Calculated properties

compound, symmetry, case, method, energy relative to the unstrained structure [meV/atom], uniaxial stress (tension positive) [GPa]
Ga3AlAs2Sb2, R3m, +2% uniaxial strain along [1-100], DFT-r2SCAN, 3.024, 1.886